First-principles data

Crystal, Method, Remark, Result
amorphous InGaZnO4 of low density (4.75 g/cm³), DD-RSH-CAM (Thomas-Fermi range), "a learned potential made the glass; this method's gaps are too wide, to judge by measurements; larger cells give narrower gaps", theoretical bandgap with tail states included 4.91 eV
MgSiO₃ in the amorphous state, DD-PBE0 on r2SCAN+rVV10 cells, a learned potential made the glass, theoretical bandgap including band-tail states 7.84 eV
a-Ga-Zn-O with an Ga:Zn atomic ratio of 1:2, HISS, a learned potential made the glass; larger cells give narrower gaps, theoretical bandgap with tail states included 3.67 eV
La₂O₃ in the amorphous state, DD-PBE0 on r2SCAN+rVV10 cells, a learned potential made the glass, theoretical bandgap including band-tail states 5.44 eV